Simulation summary

DFT (r2SCAN) gives Mg$_{8}$LaCa$_{3}$ [R3m, No. 160] a plasma frequency along the a axis of 3.2 eV and a Drude plasma energy ħω_p in the c direction of 3.0 eV.
DFT (r2SCAN) predicts that Ir1 Rh1 Sc1 Si2 [I-4m2, #119] has a plasma frequency along the a axis of 3.9 eV and a Drude plasma energy ħω_p in the c direction of 5.5 eV.
DFT (r2SCAN) predicts that HfAsS [Immm, No. 71] has an intraband plasma frequency Ω$_{p}$ of 1.9 eV, a r.m.s. band velocity at the Fermi level of 0.41 ×10⁶ m/s, a N(E$_{F}$) for both spins of 0.16 per eV per atom, a λ$_{e}$-ph of 0.31, an electron-phonon coupling parameter for transport of 0.34 and a phonon energy at which the cumulative transport electron-phonon coupling reaches half its total of 13 meV.
DFT (r2SCAN) predicts that Mo4Ni2C [Fd-3m] has an intraband plasma frequency Ω$_{p}$ of 3.7 eV, a r.m.s. band velocity at the Fermi level of 0.32 ×10⁶ m/s, a N(E$_{F}$) for both spins of 0.62 per eV per atom, a λ$_{e}$-ph of 0.60, an electron-phonon coupling parameter for transport of 0.62 and a phonon energy at which the cumulative transport electron-phonon coupling reaches half its total of 18 meV.